{"formula": "the gas-phase silylation W(CH3)6 + SiH4 → W(SiH3)(CH3)5 + CH4", "xc": "PBE0-D3(BJ)//ωB97X-D3(BJ)", "remark": "not checked against measurements", "activation enthalpy at 298 K (from separated reactants, singlet path) [kJ/mol]": 41.2}
{"formula": "the gas-phase protolysis SiF4 + (CH3)2NNH2 → SiF3NHN(CH3)2 + HF", "xc": "r²SCAN-D4//ωB97X-D3(BJ)", "remark": "the same calculation in ωB97M-V missed its lab check on activation energies", "activation enthalpy at 298 K (from separated reactants, singlet path) [kJ/mol]": 91.1}
{"formula": "the gas-phase silylation RhCl3 + SiHCl3 → Rh(SiCl3)Cl2 + HCl", "xc": "CCSD(T)//ωB97X-D3(BJ)", "remark": "not checked against measurements; a ground state's spin is unsure; its basis overbinds saddles with such heavy atoms, so the barrier is probably too low", "activation enthalpy at 298 K (from separated reactants, singlet path) [kJ/mol]": -74.1}
{"formula": "the gas-phase ligand exchange Mo(CH2CHCH2)Cp(CO)2 + SiH2Cl2 → MoHCp(CO)2 + SiHCl2CH2CHCH2", "xc": "r²SCAN-D4//ωB97X-D3(BJ)", "remark": "not checked against measurements; part of the path wasn't followed, so the barrier may be higher", "activation enthalpy at 298 K (from separated reactants, singlet path) [kJ/mol]": 141.1}
{"formula": "bimolecular gas-phase exchange SiH3N(CH3)2 + TiCl4 → SiH2ClN(CH3)2 + TiHCl3", "xc": "ωB97M-V//ωB97X-D3(BJ)", "remark": "not checked against measurements; the saddle lies below the separated products", "activation enthalpy at 298 K (from separated reactants, singlet path) [kJ/mol]": 44.5}
{"formula": "gas-phase formation of Ga(OH)3 and CH4 from Ga(CH3)(OH)2 and H2O by protonolysis", "xc": "ωB97M-V//ωB97X-D3(BJ)", "remark": "this method missed its lab check on activation energies", "activation enthalpy at 298 K (from separated reactants, singlet path) [kJ/mol]": 70.6}
{"formula": "gas-phase reaction Hf(CH3)2Cp2 + SiH(NH2)3 → HfH(CH3)2Cp + Si(NH2)3(cyclo[CHCHCHCHCH])", "case": "second reactant: a molecular model of a hydride on nitride; surface modeled: silicon nitride", "xc": "PBE0-D3(BJ)//ωB97X-D3(BJ)", "remark": "not checked against measurements; the saddle lies below the separated products; another of the model's groups binds in the highest saddle, which may lie too low", "activation enthalpy at 298 K (from separated reactants, singlet path) [kJ/mol]": 130.3}
{"formula": "the gas-phase protolysis MoClF5 + HCl → MoCl2F4 + HF", "xc": "r²SCAN-D4//ωB97X-D3(BJ)", "remark": "the same calculation in ωB97M-V missed its lab check on activation energies", "activation enthalpy at 298 K (from separated reactants, singlet path) [kJ/mol]": 77.0}
{"formula": "the gas-phase protolysis YCl3 + HCOOH → Y(HCOO)Cl2 + HCl", "xc": "PBE0-D3(BJ)//ωB97X-D3(BJ)", "remark": "the same calculation in ωB97M-V missed its lab check on activation energies; the saddle lies below the separated products", "activation enthalpy at 298 K (from separated reactants, singlet path) [kJ/mol]": -79.0}
{"formula": "vapor-phase conversion of SiBr4 and GeH3 into SiBr3 and GeH3Br by an abstraction mechanism", "xc": "r²SCAN-D4//ωB97X-D3(BJ)", "remark": "the same calculation in ωB97M-V missed its lab check on activation energies", "activation enthalpy at 298 K (from separated reactants, doublet path) [kJ/mol]": 19.6}
{"formula": "bimolecular gas-phase exchange SiBr2(CH3)2 + Al(CH3)3 → SiBr(CH3)3 + Al(CH3)2Br", "xc": "r²SCAN-D4//ωB97X-D3(BJ)", "remark": "not checked against measurements", "activation enthalpy at 298 K (from separated reactants, singlet path) [kJ/mol]": 80.1}
{"formula": "the gas-phase protolysis AlH(CH3)2 + CH3C(O)OH → Al(CH3C(O)O)(CH3)2 + H2", "xc": "PBE0-D3(BJ)//ωB97X-D3(BJ)", "remark": "the same calculation in ωB97M-V missed its lab check on activation energies", "activation enthalpy at 298 K (from separated reactants, singlet path) [kJ/mol]": -123.6}
{"formula": "the gas-phase protolysis GeH4 + CH3SH → GeH3SCH3 + H2", "xc": "r²SCAN-D4//ωB97X-D3(BJ)", "remark": "the same calculation in ωB97M-V missed its lab check on activation energies", "activation enthalpy at 298 K (from separated reactants, singlet path) [kJ/mol]": 188.1}
{"formula": "gas-phase reaction MoCp2 + Si(OOH)(OSiH3)3 → MoH(OOSi(OSiH3)3)Cp2", "case": "second reactant: a molecular model of a hydroperoxide; surface modeled: silica", "xc": "PBE0-D3(BJ)//ωB97X-D3(BJ)", "remark": "not checked against measurements", "activation enthalpy at 298 K (from separated reactants, triplet path) [kJ/mol]": 37.6}
{"formula": "gas-phase formation of W(CH3O)3Br2 and HBr from W(CH3O)2Br3 and CH3OH by protonolysis", "xc": "r²SCAN-D4//ωB97X-D3(BJ)", "remark": "the same calculation in ωB97M-V missed its lab check on activation energies; the saddle lies below the separated products; strong spin-orbit coupling is left out", "activation enthalpy at 298 K (from separated reactants, doublet path) [kJ/mol]": -11.6}
{"formula": "the gas-phase protolysis NiCp(NO) + HI → NiI(NO) + CpH", "xc": "PW6B95-D3(BJ)//ωB97X-D3(BJ)", "remark": "the same calculation in ωB97M-V missed its lab check on activation energies; spin-contaminated", "activation enthalpy at 298 K (from separated reactants, singlet path) [kJ/mol]": 71.9}
{"formula": "the gas-phase protolysis Rh(EtCp)(cod) + HI → Rh(cod)I + EtCpH", "case": "EtCpH: 1-ethylcyclopentadiene, cod: 1,5-cyclooctadiene", "xc": "r²SCAN-D4//ωB97X-D3(BJ)", "remark": "the same calculation in ωB97M-V missed its lab check on activation energies; the saddle lies below the separated products", "activation enthalpy at 298 K (from separated reactants, singlet path) [kJ/mol]": 15.5}
{"formula": "vapor-phase conversion of Al(CH3)2Cl to Al((CH3)3CNH)(CH3)Cl by protonolysis with (CH3)3CNH2 (byproduct CH4)", "xc": "PBE0-D3(BJ)//ωB97X-D3(BJ)", "remark": "the same calculation in ωB97M-V missed its lab check on activation energies", "activation enthalpy at 298 K (from separated reactants, singlet path) [kJ/mol]": -2.0}
{"formula": "bimolecular gas-phase exchange Si(CH2CH3)3(CH3) + Zn(C2H5)2 → Si(CH2CH3)4 + Zn(C2H5)(CH3)", "xc": "r²SCAN-D4//ωB97X-D3(BJ)", "remark": "not checked against measurements", "activation enthalpy at 298 K (from separated reactants, singlet path) [kJ/mol]": 190.0}
{"formula": "gas-phase formation of MoOBrCl3 and HCl from MoOCl4 and HBr by protonolysis", "xc": "PW6B95-D3(BJ)//ωB97X-D3(BJ)", "remark": "the same calculation in ωB97M-V missed its lab check on activation energies", "activation enthalpy at 298 K (from separated reactants, singlet path) [kJ/mol]": 32.1}
{"formula": "gas-phase protolysis of the rhodium amidinate Rh(Me-amd)(CO)2 by PH3 to give Rh(PH2)(CO)2 + HMe-amd", "case": "HMe-amd: N,N'-dimethylacetamidine, Me-amd: N,N'-dimethylacetamidinate", "xc": "r²SCAN-D4//ωB97X-D3(BJ)", "remark": "the same calculation in ωB97M-V missed its lab check on activation energies; the saddle lies below the separated products", "activation enthalpy at 298 K (from separated reactants, singlet path) [kJ/mol]": 22.2}
{"formula": "gas-phase formation of Sn(CH3)Cl3 and CH4 from Sn(CH3)2Cl2 and HCl by protonolysis", "xc": "PW6B95-D3(BJ)//ωB97X-D3(BJ)", "remark": "the same calculation in ωB97M-V missed its lab check on activation energies", "activation enthalpy at 298 K (from separated reactants, singlet path) [kJ/mol]": 111.0}
{"formula": "the gas-phase abstraction Ru(EtCp)(dmpd) + F → Ru(cyclo[C(CHCH3)CHCHCHCH])(dmpd) + HF", "case": "dmpd: 2,4-dimethylpentadienyl", "xc": "PBE0-D3(BJ)//ωB97X-D3(BJ)", "remark": "the same calculation in ωB97M-V missed its lab check on activation energies", "activation enthalpy at 298 K (from separated reactants, doublet path) [kJ/mol]": -138.4}
{"formula": "gas-phase Rh(hfac)(CO) + H2O oxidative addition yielding RhH(hfac)(OH)(CO)", "case": "hfac: hexafluoroacetylacetonate", "xc": "r²SCAN-D4//ωB97X-D3(BJ)", "remark": "the same calculation in ωB97M-V missed its lab check on activation energies", "activation enthalpy at 298 K (from separated reactants, singlet path) [kJ/mol]": -22.8}